tetragonal C1 O4 Si1 (space group #109) (+1.2% uniaxial strain along [110]) was studied in PBEsol, where its harmonic average of the effective mass of holes over crystal directions equals 2.216 m₀, its elastic strain energy equals 0.346 meV atom⁻¹ and its uniaxial stress σ (positive in tension) equals 1.167 GPa.
A sheet of Sb2SeTe2 was studied in PBEsol, where its harmonic average of the effective mass of holes over crystal directions equals 0.538 m₀.